Simulation summary

r2SCAN+rVV10 with HSE06 band edges run on ScAl3 (110) [Pm-3m]/Cu2GeSe3 (010) [Cc] interface (remark: this method failed a lab check: a barrier's change between two metals on one substrate) finished: n-type Schottky barrier height = 0.0255 eV, p-type Schottky barrier height = 0.458 eV
r2SCAN+rVV10 with HSE06 band edges run on ScPt3 (111) [Pm-3m]/CaF2 (111) [Fm-3m] interface, fit 3 (remark: this method failed a lab check: a barrier's change between two metals on one substrate) finished: n-type Schottky barrier height = 3.32 eV, p-type Schottky barrier height = 6.17 eV
r2SCAN+rVV10 with HSE06 band edges run on VN (100) [Fm-3m]/LaLuO3 (100) [Pnma] interface (remark: this method failed a lab check: a barrier's change between two metals on one substrate) finished: n-type Schottky barrier height = 3.04 eV, p-type Schottky barrier height = 3.51 eV
r2SCAN with HSE06 band edges run on Ru2Si/AlGaAs2 (110) Schottky junction (remark: this method failed a lab check: a barrier's change between two contacts on one III–V crystal; this method failed a lab check: a barrier's change between two nitrides or other such compounds on Si or Ge) finished: n-type Schottky barrier height = 0.590 eV, p-type Schottky barrier height = 1.15 eV
r2SCAN with HSE06 band edges run on TaN/ZnSe (110) Schottky junction (remark: this method failed a lab check: a barrier's change between two contacts on one III–V crystal; this method failed a lab check: a barrier's change between two nitrides or other such compounds on Si or Ge) finished: n-type Schottky barrier height = 1.37 eV, p-type Schottky barrier height = 0.922 eV
r2SCAN+rVV10 with HSE06 band edges run on I41/amd Mo2N(001) on F-43m CdS(100) (remark: this method failed a lab check: a barrier's change between two metals on one substrate) finished: n-type Schottky barrier height = 0.451 eV, p-type Schottky barrier height = 1.66 eV
r2SCAN+rVV10 with HSE06 band edges run on ZrC (100) [Fm-3m]/ZrO2 (100) [Pca21] interface (remark: this method failed a lab check: a barrier's change between two metals on one substrate) finished: n-type Schottky barrier height = 2.04 eV, p-type Schottky barrier height = 3.46 eV
r2SCAN+rVV10 with HSE06 band edges run on VN (100) [Fm-3m]/BP (100) [F-43m] interface (remark: this method failed a lab check: a barrier's change between two metals on one substrate) finished: n-type Schottky barrier height = 1.25 eV, p-type Schottky barrier height = 0.702 eV
r2SCAN+rVV10 with HSE06 band edges run on Fm-3m Cu(111) on P63mc CdS(11-20) (remark: this method failed a lab check: a barrier's change between two metals on one substrate) finished: n-type Schottky barrier height = 0.134 eV, p-type Schottky barrier height = 2.06 eV [measured: Cu on CdS: Schottky barrier for electrons = 0.5 eV (300 K, n-type; average where reported values spread)]
r2SCAN+rVV10 with HSE06 band edges run on Al (100) [Fm-3m]/BaHBr (001) [P4/nmm] interface (remark: this method failed a lab check: a barrier's change between two metals on one substrate) finished: n-type Schottky barrier height = 2.10 eV, p-type Schottky barrier height = 1.98 eV
r2SCAN+rVV10 with HSE06 band edges run on TiSi2 (001) [Cmcm]/BeO (10-10) [P63mc] interface (remark: this method failed a lab check: a barrier's change between two metals on one substrate) finished: n-type Schottky barrier height = 5.05 eV, p-type Schottky barrier height = 4.54 eV
r2SCAN+rVV10 with HSE06 band edges run on Ag (100) [Fm-3m]/BaO2 (001) [I4/mmm] interface (remark: this method failed a lab check: a barrier's change between two metals on one substrate) finished: n-type Schottky barrier height = 2.21 eV, p-type Schottky barrier height = 1.65 eV
r2SCAN+rVV10 with HSE06 band edges run on NbN (100) [Fm-3m]/InGaZnO4 (11-20) [R3m] interface (remark: this method failed a lab check: a barrier's change between two metals on one substrate) finished: n-type Schottky barrier height = -0.133 eV, p-type Schottky barrier height = 3.12 eV
r2SCAN with hybrid band edges run on amorphous AlNdO3 on GaN (remark: a learned potential made the glass; this method failed a lab check: barrier for electrons; 4f levels left out) finished: ΔEc (AlNdO3 minus GaN) = 2.08 eV
r2SCAN+rVV10 with HSE06 band edges run on Ga (111) [Cmce]/ZnTe (110) [F-43m] interface (remark: this method failed a lab check: a barrier's change between two metals on one substrate) finished: n-type Schottky barrier height = 1.31 eV, p-type Schottky barrier height = 0.723 eV
r2SCAN+rVV10 with HSE06 band edges run on Pt (111)/single-layer ZrSe3 contact (remark: the sheet didn't stay whole; this method failed a lab check: a barrier's change between two contacts, against spectra) finished: n-type Schottky barrier height = 0.337 eV, p-type Schottky barrier height = 0.887 eV